Calculated properties

DFT (LDA) gives Sc5GaN6 [C2/m] a mh* (harmonic average over directions) of 0.396 m_0. DFT-HSE06 gives the (100) facet of tetragonal zinc monoselenide (ZnSe) [No. 136] (film 10.3 angstroms in thickness) a CBM depth below vacuum of 3.49 eV. In the lab, ZnSe (F-43m) shows an electron affinity of 4.1 eV. SevenNet-l3i5 (machine-learned potential) gives a Ti substitutional on Ta in rhombohedral TaWMoP₃ [No. 146] (substituted fraction x = 1/4) a substitution energy E_sub of -0.56 eV. DFT-r2SCAN predicts that V substituting for Ge in GeAs2Te4 [R-3m] (1 in 4) has a net spin magnetisation per cell of 3 Bohr magnetons and a maximum spin magnetic moment on a single atom of 2.534 Bohr magnetons.